rhombohedral Cr3Se4 (R-3, rhombohedral), on the lattice of Mo3Se4 by DFT-PBEsol => calculated band-gap energy 0.00 eV
orthorhombic GaIn5P4Sb2 (Pmm2, orthorhombic), -1.6% biaxial strain in the (010) plane by BEEF-vdW => calculated band-gap energy 0.00 eV
AsS3F (Pc) by PBEsol+D3(BJ) => calculated band-gap energy 1.58 eV
monoclinic AuNaCaGeS4 (C2, monoclinic), -4.5% biaxial strain in the (010) plane by sX-LDA => calculated band-gap energy 2.22 eV
monoclinic Cr2Cu2Ba2TeS5 (Pm, monoclinic) by DFT-PBEsol (remark: doubtful: the gap is so narrow that the bands may be crossed or inverted) => calculated band-gap energy 0.09 eV
rhombohedral RhRbSe2 (R-3m, rhombohedral) by PBE0 => calculated band-gap energy 2.34 eV
monoclinic Ga2AgS3Br (Cm, monoclinic) by SCAN => calculated band-gap energy 1.71 eV
hexagonal BiF3 (P63/mmc, hexagonal), at 10 GPa by DFT (LDA) => calculated band-gap energy 5.42 eV
CsPbBr3 (P4/mbm), -3% uniaxial strain along [100] by DFT-r2SCAN => calculated band-gap energy 2.19 eV
orthorhombic GaIn2SbN4 (Amm2, orthorhombic) by DFT (LDA) => calculated band-gap energy 0.00 eV
orthorhombic CuCaO2 (Cmmm, orthorhombic), +1.5% biaxial strain in the (010) plane by DFT-r2SCAN => calculated band-gap energy 0.00 eV [experimental value: unstrained CuCaO2 (P4/mmm): band gap 1.5 eV]
tetragonal TaBiPb2O6 (P4/mmm, tetragonal), at 4 GPa by DFT-r2SCAN => calculated band-gap energy 0.00 eV